According to r²SCAN + SOC, BaPtO2 (Cmcm) (remark: The undoped crystal's own electrons and holes change the coefficient by 10 μV/K or more up to 10¹⁸ per cm³ at 900 K, and the second set's often at heavier doping and lower temperature too. Those values hang on the gap, and on giving electrons and holes the same relaxation time. r2SCAN usually makes a gap too narrow. HSE06 gives these bands a gap of 1.85 eV) has a undoped Seebeck coefficient (600 K) of -135 μV/K and a undoped Seebeck coefficient (900 K) of -70 μV/K. At the r²SCAN level, cubic Laves phase MgCu2 shows a superconducting temperature at other mu star (0.10) of 0.00 K and a superconducting temperature at other mu star (0.16) of 0.00 K. At the r²SCAN+rVV10 and HSE06 level, Cs2CuBr4 (Pnma) shows a static dielectric constant of 6.7. According to r²SCAN+U, PdCrO2 (R-3m) has a rms displacement at 298 K (Pd, c) of 0.054 Å, a rms displacement at 298 K (Pd, perpendicular to c) of 0.076 Å, a rms displacement at 298 K (Cr, c) of 0.058 Å, a rms displacement at 298 K (Cr, perpendicular to c) of 0.057 Å, a rms displacement at 298 K (O, c) of 0.060 Å and a rms displacement at 298 K (O, perpendicular to c) of 0.069 Å. At the r²SCAN level, titanium silicon carbide (P63/mmc) (at 300 K) (remark: metallic, and in good metals electrons carry most of the heat; the lattice part leaves out scattering by electrons, so may be too high) shows an electronic thermal conductivity by Wiedemann Franz at 300 K of 39 W/(m K), a lattice thermal conductivity (a) of 22 W/(m K), a lattice thermal conductivity (b) of 22 W/(m K) and a lattice thermal conductivity (c) of 15 W/(m K). In the lab, it shows a thermal conductivity of 34 W/(m K) (298 K) and a thermal conductivity of 43 W/(m K) (312 MAX phase, ceramic, 298 K). At the r²SCAN level, IrS2 (Pnma) shows a cohesive energy with spin-orbit coupling of 4.60 eV/atom. Measurements on it find a cohesive energy of 4.77 eV per atom. At the r²SCAN level, CuGeSiP3 (Cm) shows a thermal expansion at 300 K (a) of 6.3 ppm/K, a thermal expansion at 300 K (b) of 5.0 ppm/K and a thermal expansion at 300 K (c) of 7.4 ppm/K. At the r²SCAN+rVV10 level, Tb7CoI12 (R-3) shows a mean on site force constant (Tb) of 113 N/m, a mean on site force constant (Co) of 208 N/m and a mean on site force constant (I) of 53 N/m. According to HSE06 + SOC, Bi3AsS6 (Cmc21) has a undoped conductivity over relaxation time (900 K) of 0.0032 ×10¹⁸ per Ω m s. According to r²SCAN, Hf3Ni4Sb2As2 (I-42m) has a rms displacement at 298 K (As, c) of 0.063 Å and a rms displacement at 298 K (As, perpendicular to c) of 0.077 Å. According to r²SCAN+rVV10, InSnSe (P-3m1) (at 300 K) has a median speed (heat carriers along the best direction) of 1.2 km/s and a median lifetime (heat carriers along the best direction) of 20 ps. At the r²SCAN level, Zn(AsF6)F (Imma) shows a mean on site force constant (Zn) of 188 N/m, a mean on site force constant (As) of 826 N/m and a mean on site force constant (F) of 181 N/m. According to r²SCAN, Sr2ScAlO5 (Ima2) has a powder d of 0.39 pm/V, a largest d with pump and harmonic polarised alike of 0.60 pm/V and a Miller ratio of 0.025 pm/V. At the r²SCAN+rVV10 level, Ba2PCl (R-3m) shows a formation energy of -2.00 eV/atom. At the r²SCAN and r²SCAN+rVV10 level, ZnGa2Te2Se2 (C2) shows a highest polar longitudinal frequency of 252 cm-1. According to r²SCAN, sphene (calcium titanium silicate) (C2/c) has a percent change of axes for 1 percent of volume (a) of 0.50, a percent change of axes for 1 percent of volume (b) of 0.20 and a percent change of axes for 1 percent of volume (c) of 0.40. At the r²SCAN+U level, K4CoO4 (P42/nmc) shows a mean phonon frequency (K) of 134 cm-1, a mean phonon frequency (Co) of 287 cm-1 and a mean phonon frequency (O) of 336 cm-1. At the r²SCAN + SOC level, holes in the valence band of diindium pentatelluride (I4/m) (remark: The undoped crystal's own electrons and holes change the coefficient by 10 μV/K or more up to 10¹⁸ per cm³ at 900 K, and the second set's often at heavier doping and lower temperature too. Those values hang on the gap, and on giving electrons and holes the same relaxation time. r2SCAN usually makes a gap too narrow. HSE06 gives these bands a gap of 1.45 eV) shows a Seebeck coefficient at 600 K (doping 1e+18 per cm³) of 679 μV/K, a Seebeck coefficient at 600 K (doping 1e+19 per cm³) of 481 μV/K, a Seebeck coefficient at 600 K (doping 1e+20 per cm³) of 284 μV/K and a Seebeck coefficient at 600 K (doping 1e+21 per cm³) of 98 μV/K. According to r²SCAN + SOC, wurtzite copper hydride (remark: The undoped crystal's own electrons and holes change the coefficient by 10 μV/K or more up to 10¹⁸ per cm³ at 600 K and up to 10¹⁹ at 900 K, and the second set's often at heavier doping and lower temperature too. Those values hang on the gap, and on giving electrons and holes the same relaxation time. r2SCAN usually makes a gap too narrow. HSE06 gives these bands a gap of 1.46 eV) has a undoped Seebeck coefficient with scattering by density of states (600 K) of -311 μV/K and a undoped Seebeck coefficient with scattering by density of states (900 K) of -285 μV/K. At the r²SCAN level, SrTiSi2O7 (Cmcm) shows a highest polar longitudinal frequency of 1304 cm-1. At the r²SCAN level, K2PdS2 (Immm) shows an isochoric specific heat at 298 K of 0.470 J/(g K). At the r²SCAN level, Bi2In4S9 (P-3c1) (at 300 K) shows a frequency below which heat is carried in 100 nm grains (50%) of 38 cm-1 and a frequency below which heat is carried in 100 nm grains (90%) of 115 cm-1. According to r²SCAN + SOC, holes in In3AsTe3 (Cm) (remark: The undoped crystal's own electrons and holes change the coefficient by 10 μV/K or more up to 10¹⁸ per cm³ at 300 K, up to 10¹⁹ at 600 K and up to 10²⁰ at 900 K, and the second set's often at heavier doping and lower temperature too. Those values, of which some even have their sign reversed, hang on the gap, and on giving electrons and holes the same relaxation time. r2SCAN usually makes a gap too narrow. HSE06 gives these bands a gap of 0.37 eV) has a Seebeck coefficient at 900 K (doping 1e+18 per cm³) of -66 μV/K, a Seebeck coefficient at 900 K (doping 1e+19 per cm³) of -9 μV/K, a Seebeck coefficient at 900 K (doping 1e+20 per cm³) of 198 μV/K and a Seebeck coefficient at 900 K (doping 1e+21 per cm³) of 67 μV/K. According to HSE06 + SOC, electrons in Li10B14O25Cl2 (F23) has a Seebeck coefficient at 300 K (doping 1e+18 per cm³) of -531 μV/K, a Seebeck coefficient at 300 K (doping 1e+19 per cm³) of -335 μV/K, a Seebeck coefficient at 300 K (doping 1e+20 per cm³) of -153 μV/K and a Seebeck coefficient at 300 K (doping 1e+21 per cm³) of -17 μV/K.